Calculated properties

Na3SbBr6 [R-3] / r²SCAN+rVV10 / cell volume per atom: 30.5 Å³ per atom
(N2O4)(Br2) [#2] / r²SCAN+D4 / cell volume per atom: 19.2 Å³ per atom
CsCuS (cesium copper sulfide) [#63] / r²SCAN+rVV10 / cell volume per atom: 30.6 Å³ per atom
BeSnF4 [Pmn21] / r2SCAN / cell volume per atom: 14.6 Å³ per atom